Simulation summary

GaInCuZr (Pmmm, No. 47) by r2SCAN meta-GGA → occupation n_4d per Zr atom 3.3, centre of gravity of the occupied Zr 4d states with respect to the Fermi energy -2.05 eV, occupation n_3d per Cu atom 9.7, centre of gravity of the occupied Cu 3d states with respect to the Fermi energy -2.91 eV, occupation n_5s per In atom 1.1, centre of gravity of the occupied In 5s states with respect to the Fermi energy -6.09 eV
PuSrTl2Cl8 (P2/m, No. 10) by r2SCAN+rVV10 → effective mass of electrons along the crystallographic a axis 8.4 mₑ, electron effective mass along c 14 mₑ
SnIn9Mg2 (P4/mmm, No. 123) by r2SCAN meta-GGA → enthalpy of formation -0.02 eV per atom
Na3PuO6H2 (Fdd2, No. 43) by r2SCAN+U → occupation n_1s per H atom 0.3, occupied H 1s band center relative to the valence band maximum -4.74 eV
Sn2AlBa2 (C2/m, No. 12) by r2SCAN meta-GGA → real part of the dielectric constant at a wavelength of 633 nm 7.7, imaginary dielectric function ε2(633 nm) 15
C4H5ON2I (P-1, No. 2) by r2SCAN+rVV10 → shear modulus 5.7 GPa, E 14.9 GPa, Poisson's ratio 0.30, density 2.46 g/cm^3, B 11.3 GPa, AU 4.8
CrSbPoO6 (P-31c, No. 163) by r2SCAN+U shifted to the HSE06 gap → photon energy at which the direct absorption coefficient reaches 1 μm⁻¹ 3.63 eV, calculated absorption onset relative to the band gap 0.16 eV, photon energy at which the direct absorption coefficient reaches 10 μm⁻¹ 4.40 eV, coefficient of direct absorption for 589 nm light 0.00 per μm, theoretical maximum power conversion efficiency of a 0.5 μm thick solar cell from direct absorption 0.9 %
V12Ge3Sb (Pmmm, No. 47) by r2SCAN meta-GGA → V-3d N(EF) per eV per V atom 1.44, Ge-4s N(EF) per eV per Ge atom 0.013, Ge-4p N(EF) per eV per Ge atom 0.15, Sb-5s N(EF) per eV per Sb atom 0.010, Sb-5p N(EF) per eV per Sb atom 0.087